DFT-r2SCAN predicts that Y at the Σ11 (332)[1-10] symmetric tilt grain boundary in bcc Mo (Mo substitutional site, 2.5 Å off the boundary plane, 1 solute/0.93 nm²) (remark: this method missed its lab check) has a segregation energy from a substitutional site in bulk Mo (negative if bound) of -1.03 eV.